First-principles data

With LDA, we obtain for Cd3SeTe2 (space group Imm2) (remark: without LO-TO splitting) a highest zone-center phonon frequency of 196 cm-1.